Calculated properties

Calculations on an O atom (neighbours Ga at 1.89 Å (which has 4 O), Ga at 2.00 Å (3 O), In at 2.16 Å (5 O); 2.86 Å from the defect) at an O vacancy (charge 0; the missing O was bonded to 1 Ga and 2 Zn; nearest metals Ga at 1.4 Å, Zn at 1.6 Å, Zn at 2.4 Å, Zn at 3.2 Å and In at 3.5 Å) in amorphous InGaZnO4 of low density (5.24 g/cm³) with LAK ΔSCF on r²SCAN geometries (remark: not checked against measurements; a learned potential made the glass) yield an O 1s core-level binding energy shift relative to the O average in the defect-free film of 0.05 eV.